Compound & Case & Functional & Remark & Result \\
\hline
amorphous phase of In-Ga-Zn-O with 5:1:6 cation stoichiometry & O atom (bonded to 4 Zn; 3.41 Å from the defect) at an O vacancy (charge +2; the missing O was bonded to 2 In and 2 Zn; nearest metals Zn at 2.0 Å, Zn at 2.4 Å, In at 2.4 Å, In at 2.7 Å and Zn at 3.0 Å) & DFT-r2SCAN & such values missed their lab check; a learned potential made the glass & quadrupole coupling C_Q of ¹⁷O 1.54 MHz; field-gradient asymmetry η 0.59 \\
amorphous Ga-Zn mixed oxide with a molar Ga-to-Zn ratio of 1:2 & O atom (bonded to 2 Ga and 1 Zn; 3.53 Å from the defect) at interstitial H (charge +1; as a hydroxyl; nearest metals Ga at 2.4 Å, Zn at 2.5 Å, Zn at 2.6 Å, Ga at 2.8 Å and Zn at 3.1 Å) & HSE06 on r2SCAN geometries & such values missed their lab check; a learned potential made the glass & quadrupole coupling C_Q of ¹⁷O 5.97 MHz \\
amorphous phase of In-Ga-Zn-O with 1:1:2 cation stoichiometry & O atom (bonded to 1 In and 2 Zn at 1.92 to 2.11 Å), quenched sample no. 4, free of defects & DFT-r2SCAN & such values missed their lab check; a learned potential made the glass & quadrupole coupling C_Q of ¹⁷O -1.50 MHz; field-gradient asymmetry η 0.32 \\
amorphous phase of In-Ga-Zn-O with 10:1:1 cation stoichiometry & O atom (bonded to 3 In; 2.97 Å from the defect) at an O vacancy holding one H (charge +1; as H on metal; the missing O was bonded to 4 In; nearest metals In at 2.2 Å, In at 2.2 Å, In at 2.5 Å, In at 3.1 Å and Zn at 3.4 Å) & DFT-r2SCAN & such values missed their lab check; a learned potential made the glass & quadrupole coupling C_Q of ¹⁷O 4.81 MHz; field-gradient asymmetry η 0.39 \\
a-InGaZnO$_4$ model prepared by cooling at 3 K/ps & O atom (bonded to 1 In and 2 Ga at 1.85 to 2.10 Å), quenched sample no. 2, free of defects & DFT-r2SCAN & such values missed their lab check; a learned potential made the glass & quadrupole coupling C_Q of ¹⁷O 6.06 MHz; field-gradient asymmetry η 0.05 \\
amorphous In-Ga-Zn oxide (In:Ga:Zn = 1:3:2) & O atom (bonded to 2 In and 1 Ga; 3.37 Å from the defect) at interstitial H (charge +1; as a hydroxyl; nearest metals Zn at 2.5 Å, In at 2.7 Å, Zn at 2.8 Å, Ga at 3.0 Å and Zn at 3.0 Å) & DFT-r2SCAN & such values missed their lab check; a learned potential made the glass & quadrupole coupling C_Q of ¹⁷O 5.36 MHz; field-gradient asymmetry η 0.24 \\
amorphous Ga-Zn mixed oxide with a molar Ga-to-Zn ratio of 1:5 & O atom (neighbours Ga at 1.90 Å (which has 4 O), Zn at 1.96 Å (4 O), Zn at 2.04 Å (4 O), Zn at 2.05 Å (4 O); 2.46 Å from the defect) at interstitial H (charge -1; as H on metal; nearest metals Ga at 1.6 Å, Zn at 2.0 Å, Zn at 2.8 Å, Zn at 2.9 Å and Zn at 3.1 Å) & LAK on r2SCAN geometries & such values missed their lab check; a learned potential made the glass; usually not the lowest form at this charge; includes a lasting rearrangement of the glass; the sign means little, as η is near 1 & quadrupole coupling C_Q of ¹⁷O 1.93 MHz; field-gradient asymmetry η 0.90 \\
amorphous In-Ga-Zn oxide (In:Ga:Zn = 2:2:1) & O atom (bonded to 1 In, 1 Ga and 2 Zn; 3.90 Å from the defect) at interstitial H (charge -1; as H on metal; nearest metals Zn at 1.8 Å, In at 1.8 Å, Ga at 2.5 Å, Ga at 3.1 Å and In at 3.2 Å) & LAK on r2SCAN geometries & such values missed their lab check; a learned potential made the glass; usually not the lowest form at this charge & quadrupole coupling C_Q of ¹⁷O -2.25 MHz \\
amorphous phase of In-Ga-Zn-O with 4:2:3 cation stoichiometry & O atom (bonded to 1 In, 2 Ga and 1 Zn at 1.89 to 2.45 Å), quenched sample no. 2, free of defects & r2SCAN with semicore states & such values missed their lab check; a learned potential made the glass; the sign means little, as η is near 1 & quadrupole coupling C_Q of ¹⁷O -1.81 MHz \\
amorphous phase of In-Ga-Zn-O with 1:2:1 cation stoichiometry & O atom (bonded to 1 In, 1 Ga and 1 Zn; 3.64 Å from the defect) at interstitial H (charge -1; as a hydroxyl; nearest metals Ga at 2.4 Å, In at 2.5 Å, Ga at 2.8 Å, Ga at 2.9 Å and In at 3.0 Å) & HSE06 on r2SCAN geometries & such values missed their lab check; a learned potential made the glass; it may ionize in a larger cell; metals trap two of the electrons, and in HSE06 such forms are almost never as stable as charge +1; includes a lasting rearrangement of the glass; the sign means little, as η is near 1 & quadrupole coupling C_Q of ¹⁷O 5.33 MHz \\
amorphous phase of In-Ga-Zn-O with 1:1:4 cation stoichiometry & O atom (bonded to 2 In, 1 Ga and 1 Zn; 3.92 Å from the defect) at an O vacancy holding one H (charge -1; as H on metal; the missing O was bonded to 1 Ga and 2 Zn; nearest metals Ga at 1.9 Å, Zn at 2.0 Å, Zn at 2.5 Å, Zn at 3.5 Å and Zn at 3.6 Å) & HSE06 on r2SCAN geometries & such values missed their lab check; a learned potential made the glass; metals trap two of the electrons, and in HSE06 such forms are almost never as stable as charge +1; includes a lasting rearrangement of the glass & quadrupole coupling C_Q of ¹⁷O 3.37 MHz \\
amorphous In-Ga oxide (In:Ga = 1:1) & O atom (bonded to 1 In and 2 Ga; to 2 In and 2 Ga without the defect; 2.56 Å from the defect) at interstitial H (charge -1; as H on metal; nearest metals Ga at 1.7 Å, In at 2.0 Å, In at 2.7 Å, Ga at 3.0 Å and In at 3.6 Å) & DFT-r2SCAN & such values missed their lab check; a learned potential made the glass; usually not the lowest form at this charge & quadrupole coupling C_Q of ¹⁷O 5.38 MHz; field-gradient asymmetry η 0.42 \\
amorphous phase of In-Ga-Zn-O with 2:1:1 cation stoichiometry & O atom (bonded to 2 In and 1 Ga; 2.93 Å from the defect) at an O vacancy (charge 0; the missing O was bonded to 1 In, 1 Ga and 1 Zn; nearest metals Ga at 1.5 Å, In at 1.9 Å, Zn at 2.5 Å, Ga at 3.4 Å and Zn at 3.5 Å) & HSE06 on r2SCAN geometries & such values missed their lab check; a learned potential made the glass & quadrupole coupling C_Q of ¹⁷O 5.17 MHz \\
amorphous Ga-Zn mixed oxide with a molar Ga-to-Zn ratio of 2:1 & O atom (bonded to 2 Ga and 2 Zn at 1.86 to 2.33 Å), quenched sample no. 1, free of defects & LAK on r2SCAN geometries & such values missed their lab check; a learned potential made the glass & quadrupole coupling C_Q of ¹⁷O -3.73 MHz \\
amorphous Ga-Zn mixed oxide with a molar Ga-to-Zn ratio of 5:1 & O atom (bonded to 3 Ga and 1 Zn; 2.53 Å from the defect) at an O vacancy holding one H (charge +1; as H on metal; the missing O was bonded to 3 Ga; nearest metals Ga at 1.8 Å, Ga at 2.2 Å, Ga at 2.4 Å, Ga at 3.3 Å and Ga at 3.5 Å) & HSE06 on r2SCAN geometries & such values missed their lab check; a learned potential made the glass & quadrupole coupling C_Q of ¹⁷O 4.36 MHz \\
amorphous phase of In-Ga-Zn-O with 3:1:2 cation stoichiometry & O atom (bonded to 4 In; 3.04 Å from the defect) at an O vacancy (charge 0; the missing O was bonded to 3 In and 1 Zn; nearest metals Zn at 1.6 Å, In at 1.9 Å, In at 2.5 Å, In at 2.9 Å and In at 3.1 Å) & HSE06 on r2SCAN geometries & such values missed their lab check; a learned potential made the glass; it may ionize in a larger cell & quadrupole coupling C_Q of ¹⁷O -3.57 MHz \\
amorphous In-Zn mixed oxide with a molar In-to-Zn ratio of 1:3 & O atom (bonded to 4 Zn at 1.91 to 2.05 Å), quenched sample no. 4, free of defects & HSE06 on r2SCAN geometries & such values missed their lab check; a learned potential made the glass; the sign means little, as η is near 1 & quadrupole coupling C_Q of ¹⁷O 2.81 MHz \\
amorphous In-Ga mixed oxide with a molar In-to-Ga ratio of 2:1 & O atom (bonded to 2 In and 2 Ga; 3.65 Å from the defect) at an O vacancy holding two H (charge +2; as one H on metal and a hydroxyl; the missing O was bonded to 4 In; nearest metals In at 2.1 Å, In at 2.2 Å, In at 2.3 Å, In at 2.6 Å and In at 3.6 Å) & DFT-r2SCAN & such values missed their lab check; a learned potential made the glass & quadrupole coupling C_Q of ¹⁷O -2.47 MHz; field-gradient asymmetry η 0.79 \\
amorphous In-Ga-Zn oxide (In:Ga:Zn = 2:1:3) & O atom (bonded to 1 In and 3 Zn; to 1 In, 1 Ga and 2 Zn without the defect; 1.92 Å from the defect) at an O vacancy holding two H (charge +2; as one H on metal and a hydroxyl; the missing O was bonded to 1 In and 3 Zn; nearest metals Zn at 1.7 Å, Zn at 2.2 Å, Zn at 2.2 Å, In at 2.5 Å and Zn at 3.0 Å) & HSE06 on r2SCAN geometries & such values missed their lab check; a learned potential made the glass & quadrupole coupling C_Q of ¹⁷O 1.65 MHz \\
amorphous In-Ga-Zn oxide (In:Ga:Zn = 1:4:1) & O atom (bonded to 1 In and 2 Ga; 3.33 Å from the defect) at an O vacancy (charge 0; the missing O was bonded to 1 In and 2 Ga; nearest metals Ga at 1.6 Å, Ga at 1.7 Å, In at 2.0 Å, Ga at 3.0 Å and Ga at 3.3 Å) & DFT-r2SCAN & such values missed their lab check; a learned potential made the glass & quadrupole coupling C_Q of ¹⁷O 5.00 MHz; field-gradient asymmetry η 0.47 \\
amorphous Ga-Zn mixed oxide with a molar Ga-to-Zn ratio of 1:1 & O atom (bonded to 4 Zn at 1.90 to 2.01 Å), quenched sample no. 1, free of defects & LAK on r2SCAN geometries & such values missed their lab check; a learned potential made the glass & quadrupole coupling C_Q of ¹⁷O -1.40 MHz \\
amorphous In-Zn mixed oxide with a molar In-to-Zn ratio of 2:1 & O atom (bonded to 2 In and 2 Zn; 2.85 Å from the defect) at interstitial H (charge -1; as a hydroxyl; nearest metals Zn at 2.6 Å, In at 2.7 Å, In at 2.8 Å, Zn at 2.9 Å and In at 3.1 Å) & DFT-r2SCAN & such values missed their lab check; a learned potential made the glass; it may ionize in a larger cell; metals trap two of the electrons, and in HSE06 such forms are almost never as stable as charge +1 & quadrupole coupling C_Q of ¹⁷O 1.20 MHz; field-gradient asymmetry η 0.32 \\
amorphous phase of In-Ga-Zn-O with 5:1:3 cation stoichiometry & O atom (bonded to 1 In, 1 Ga and 2 Zn; 3.93 Å from the defect) at interstitial H (charge +1; as a hydroxyl; nearest metals Zn at 2.3 Å, Zn at 2.6 Å, In at 2.6 Å, In at 2.6 Å and Ga at 2.8 Å) & DFT-r2SCAN & such values missed their lab check; a learned potential made the glass & quadrupole coupling C_Q of ¹⁷O -2.58 MHz; field-gradient asymmetry η 0.45 \\
amorphous phase of In-Ga-Zn-O with 4:1:1 cation stoichiometry & O atom (bonded to 3 In; to 4 In without the defect; 2.93 Å from the defect) at an O vacancy holding one H (charge +1; as H on metal; the missing O was bonded to 2 In and 1 Ga; nearest metals In at 2.0 Å, In at 2.2 Å, Ga at 2.9 Å, In at 3.3 Å and In at 3.9 Å) & LAK on r2SCAN geometries & such values missed their lab check; a learned potential made the glass; includes a lasting rearrangement of the glass & quadrupole coupling C_Q of ¹⁷O 3.65 MHz \\